Crystal & Symmetry & Theory & Resistivity times mean free path along worst axis [×10⁻¹⁶ Ω m²] \\
\hline
SrCaIrGa & R3m, rhombohedral & r²SCAN+rVV10 & 22.4 \\